First-principles data

Within HSE06, a (1 0 1)-oriented surface of Mg₅Cu₄Zn in P4/mmm, No. 123 (slab thickness = 9.2 Å) is found to have a N(E) within ~0.2 eV of E_F of 0.290 states/eV per atom. Ba2Pd4ZnAs3 in P-4m2 was studied in optB88-vdW, where its N(E) within ~0.4 eV of E_F equals 0.501 states/eV per atom. Within MACE-MPA-0+D3(BJ) (machine-learned potential), substitutional arsenic on the selenium site (next to 1 In) in YInSe₃ in R3m, No. 160 (1 out of 21) is found to have an energy of substitution of 1.8 eV. Substitutional arsenic on the tin site in NaCl-type SnSe (1 out of 16) was studied in SevenNet-0 (machine-learned potential), where its energy of substitution equals 0.9 eV. Substitutional zirconium on the titanium site in WTiC₂ in Pmm2, No. 25 (1 out of 8) was studied in HSE12s (remark: doubtful: the cell isn't fully relaxed), where its N(E) within ~0.4 eV of E_F equals 0.474 states/eV per atom. Within PBEsol, Mg₅MnPt₆ in Immm, No. 71 is found to have a ΔH_f of -0.7 eV per atom. Na₂LaSbTe₂S₂ in P2/m, No. 10 was studied in PBEsol, where its mean electronic dielectric constant ε_∞ equals 9.030 and its n_avg (long-wavelength limit, mean over directions) equals 3.005. Sb substituting for S (next to 1 Cu and 3 Ti) in Cu2Ti3CrS8 in R-3m (1 in 16) was studied in HSE06 (remark: not the ground state), where its N(E) within ~0.4 eV of E_F equals 0.176 states/eV per atom and its largest local spin magnetic moment μ_spin equals 2.988 Bohr magnetons. A thin film exposing the (001) face of Nb₂Co₇ (thickness ≈ 12 Å) was studied in HSE12s, where its net magnetic moment μ equals 1.4 μ_B/atom. CaCo₄As₂ in P4₂/mnm, No. 136 was studied in r²SCAN, where its volume equals 14 Å^3/atom. Within r²SCAN, a neutral tantalum-on-hafnium antisite defect (site 1 of 2) in Hf₂Ta₃Mo₃C₈ in P1, No. 1 (32-atom supercell) (remark: doubtful: the cells may differ in a second way, such as a distortion that only some of them made, so their differences needn't come from the stated change) is found to have a largest atomic shift in the host crystal of 0.135 Å. Within r²SCAN, a neutral missing gallium atom in MgPt₂Zn₂Ga₂ in R3̄m, No. 166 (vs. pure elements, 28 atoms/cell) is found to have an energy of formation of 1.2 eV. ScPt₂Zn in P4/mmm, No. 123 was studied in vdW-DF, where its volume equals 17 Å^3/atom. A (1 0 0)-oriented surface of Cr₂AlB₂ MAB phase (slab thickness = 4.4 Å) was studied in PBEsol, where its nearest-neighbor distance averaged over all atoms equals 1.997 Å, its vertical distance between the film's topmost and bottommost nuclei equals 2.919 Å and its shortest interatomic distance equals 1.722 Å. Within PBEsol, a neutral missing yttrium atom (8-fold site) in CaMg₅Y₄ in P4/mmm, No. 123 (vs. pure elements, 40 atoms/cell) is found to have an energy of formation of 1.8 eV. Cd₂SSe in I4₁/amd, No. 141 was studied in HSE06, where its calculated min. direct gap equals 1.506 eV. CrSnO4 in I-4m2 was studied in r²SCAN, where its N(E) within ~0.2 eV of E_F equals 0.115 states/eV per atom, its near-E_F spin polarization equals 100 % and its largest local spin magnetic moment μ_spin equals 1.948 Bohr magnetons. Within SCAN, a neutral missing cadmium atom (site 1 of 2) in MgCd₂ZnS₄ in R3m, No. 160 (vs. pure elements, 32 atoms/cell) (remark: doubtful: it includes the strain energy of another functional's geometry) is found to have an energy of formation of 4.4 eV. Within LDA, a (1 1 0)-oriented surface of XA-type Fe₂CoSi (slab thickness = 7.8 Å) is found to have a net magnetic moment μ of 1.3 μ_B/atom. A (001) film of SrPd4Bi2 (about 11 Å thick (on the ordered crystal's own axes), with Sn for the outermost Bi) was studied in PBEsol, where its vacuum work function equals 4.0 eV. NiWO₄ in C2/m, No. 12 was studied in PBEsol+DMFT, where its max. long-lived d moment (PM state) equals 1.850 Bohr magnetons and its largest unscreened (instantaneous) d-shell local moment equals 1.899 Bohr magnetons. A neutral C vacancy (next to 4 Hf and 2 Zr) in Hf3ZrC4 in Pm-3m (32-atom cell) was studied in HSE06, where its N(E) within ~0.4 eV of E_F equals 0.141 states/eV per atom. Zr₂TiSe₆ in P3̄1m, No. 162 was studied in PET-OMAD-S (machine-learned potential) (remark: doubtful: it includes the strain energy of another functional's geometry), where its ΔH_f equals -1.3 eV per atom. Within r²SCAN, substitutional sulfur on the oxygen site (site 3 of 3) in Sr₂Ir₃O₈ in C2/m, No. 12 (1 out of 16) is found to have a near-E_F spin polarization of -14.58 %, a total magnetization of the cell of 2.369 Bohr magnetons and a largest local spin magnetic moment μ_spin of 0.532 Bohr magnetons. Within r²SCAN, a (0 1 0)-oriented surface of Zr₂NiS₄ in Cm, No. 8 (slab thickness = 7.3 Å) is found to have a specific surface energy of 0.9 J m⁻². Within BEEF-vdW, substitutional zinc on the aluminum site (next to 3 Cu and 3 Pt) in Pt₂NiCuAl₆ in P3m1, No. 156 (1 out of 24) is found to have a N(E) within ~0.4 eV of E_F of 0.216 states/eV per atom. Within r²SCAN, Pb substituting for Al (next to 8 Al and 4 Cu) in CuAl7 in Cm (1 in 42) is found to have an energy of substitution of 1.6 eV. Ag₃InSn₂ in Cmcm, No. 63 was studied in PET-MAD-S 1.6 (machine-learned potential), where its volume equals 22 Å^3/atom. RuCo₃Ni₂Cu₂ in P1̄, No. 2 was studied in vdW-DF2 (remark: doubtful: it includes the strain energy of another functional's geometry), where its energy of mixing ΔE_mix (reference states: RuNi₅Cu₂ and RuCo₅Cu₂, both in space group Immm) equals 7.999 meV/atom. A (1 0 0)-oriented surface of AgCd₂AlS₄ in I4̄2m, No. 121 (slab thickness = 8.6 Å) was studied in HSE03 (remark: doubtful: it includes the strain energy of another functional's geometry), where its specific surface energy equals 0.6 J m⁻². Within r²SCAN, TiTaNb2N4 in P4mm is found to have a unit cell dimension a of 3.059 Å, a lattice constant c of 8.924 Å, a density of 9.360 g/cm3, a nearest-neighbor distance averaged over all atoms of 2.163 Å and a shortest interatomic distance of 2.144 Å. Within vdW-DF, a sheet of Mo3S5Te in Cm (1 layer) (remark: doubtful) is found to have an E_vac − E_CBM of 3.7 eV.